DFT results

When SrCu₂In₂ in C2/m is calculated with r2SCAN meta-GGA, the width of hyperbolic range is 0.00 eV and the mean interband ε2 from 800 to 2500 nm is 27.
We ran r2SCAN meta-GGA on PtAg₂Zn₅ in I4/mmm and found that its width of hyperbolic range is 0.00 eV and its mean interband ε2 from 800 to 2500 nm is 33.
When TiVGeN in P-3m1 is calculated with r2SCAN meta-GGA, the width of hyperbolic range is 0.00 eV and the mean interband ε2 from 800 to 2500 nm is 45.
When CaPd₂Pt in R3̄m is calculated with r2SCAN meta-GGA, the width of hyperbolic range is 0.00 eV and the mean interband ε2 from 800 to 2500 nm is 46.
When PdGa₃Sn in P2₁/m is calculated with r2SCAN meta-GGA, the width of hyperbolic range is 0.00 eV and the mean interband ε2 from 800 to 2500 nm is 71.
When Hf₄GaSnC₂ in P6̄m2 is calculated with r2SCAN meta-GGA, the width of hyperbolic range is 0.00 eV and the mean interband ε2 from 800 to 2500 nm is 27.
When Au₃In₂Ga in Cmcm is calculated with r2SCAN meta-GGA, the width of hyperbolic range is 0.00 eV and the mean interband ε2 from 800 to 2500 nm is 42.
We ran r2SCAN meta-GGA on YHfAg₆ in Pmm2 and found that its width of hyperbolic range is 0.00 eV and its mean interband ε2 from 800 to 2500 nm is 34.